Simulation summary

| Compound | Symmetry | System | Theory | Remark | Result |
|---|---|---|---|---|---|
| reaction Ir(hfac)(CO)2* → Ir(hfac)(CO)* + CO* on Ir(111) | - | hfac: hexafluoroacetylacetonate | optB88-vdW//rev-vdW-DF2 | this method puts whole depositions too far uphill | reaction energy (each species adsorbed separately) -0.20 eV |
| monoclinic HfO2 | P21/c, no. 14 | vanadium interstitial migration, path: the lowest for long-range travel along one line, charge +2 | DFT (PBEsol) | not checked against measurements | migration barrier 2.37 eV |